Calculated properties

crystal  space group  system  method  remark  result
Ir2AlHf  Fm-3m, no. 225  -  HSE03  -  mean atomic volume 15.6 Å^3/atom
Pb2RuLiO6  I4/m, no. 87  -  PBEsol  -  ΔHf -1.23 eV atom⁻¹
TaTi3C2Si2  Pmm2  -  PBEsol  -  ΔHf -0.36 eV atom⁻¹
tetragonal silicon(IV) sulfide  -  pressurized to 3 GPa  LDA  -  conduction-band effective mass 0.45 m_0
TaMoN2  Pmm2  Pmm2 order with 33% unlike pairs  HSE06  -  near-Fermi-level density of states (DOS, window half-width ≈ 0.4 eV) 0.338 states/eV per atom
Ti5Cu6Al  Immm  +0.8% biaxial strain in the (010) plane  r2SCAN  -  near-Fermi-level density of states (DOS, window half-width ≈ 0.4 eV) 0.675 states/eV per atom; spin polarization ratio near the Fermi energy 16.83 %; maximum site-projected spin moment 0.965 μ_B; strain energy 0.749 meV per atom; half-trace of the in-plane stress tensor (compression negative) 1.029 GPa
CsMg4SbBi2  P4/mmm, no. 123  -  PBEsol  -  C13 11.32 GPa; C33 30.02 GPa; C44 11.72 GPa; polycrystalline Poisson's ratio ν (Hill average) 0.228; polycrystalline P-wave velocity 2.916 km/s; polycrystalline shear wave velocity 1.730 km/s
AlRuCrHf  F-43m, no. 216  moments aligned in the same direction  LDA  -  mean atomic volume 14.7 Å^3/atom
Mg2BeSeTe2  Imm2, no. 44  under biaxial strain of -1.2% in the (010) plane  HSEsol  -  calculated Eg^dir 2.272 eV; median optical transition energy 6.055 eV
K2Al2Se3S  Pm  on the lattice of Rb2Al2Se3S  HSE06  -  calculated Eg^dir 3.788 eV; median optical transition energy 7.322 eV
Zn3GeS2Se2  Cmmm, no. 65  -  r2SCAN  -  R(589 nm) 37.91 %; real part of the complex refractive index at 589 nm 3.111; Im(ñ) at 589 nm 1.772; real part of the complex refractive index at 193 nm 1.319; Im(ñ) at 193 nm 2.139
Sn2H2Cl4  P21/c, no. 14  -  r2SCAN+rVV10  -  calculated Eg 3.67 eV
Ni3PtAg5  Imm2  spins alternating (100) planes  vdW-DF-C09  doubtful: a label or description may not fit the structure that was computed  near-Fermi-level density of states (DOS, window half-width ≈ 0.4 eV) 1.072 states/eV per atom; maximum site-projected spin moment 0.371 μ_B
Mn2Co3NiAu2N  Fmm2  -  r2SCAN  -  near-Fermi-level density of states (DOS, window half-width ≈ 0.2 eV) 0.604 states/eV per atom; spin polarization ratio near the Fermi energy -30.15 %; maximum site-projected spin moment 3.386 μ_B
Fr3HBr2  P-3m1  on the lattice of Fr3HCl2  HSE06  -  bulk modulus K 14 GPa
Ru3Cu2Al5  P2/m  -  PBEsol  -  near-Fermi-level density of states (DOS, window half-width ≈ 0.2 eV) 0.268 states/eV per atom